{"compound": "tausonite (strontium titanate)", "system": "aluminum at the strontium position (AlSr), in the growth that favours it most, with chemical potentials relative to the elements of -1.8 eV for Al and -2.83 eV for Sr", "method": "r²SCAN with HSE06 band edges", "remark": "not checked against measurements", "formation energy (charge +1, Fermi level at VBM) [eV]": -1.22, "energy of defect formation with the Fermi level at the gap centre [eV]": 0.44}